{"formula": "Ca3(SeO4)(TeO3)2", "sg": "P2_1", "case": "temp. 300 K", "xc": "DFT-r2SCAN", "3rd-order/2nd-order force ratio in percent for thermal displacements with classical statistics": 16, "four-phonon share of heat-carrying phonon scattering in per cent": 34, "percentage contribution of tunneling to thermal conductivity": 51}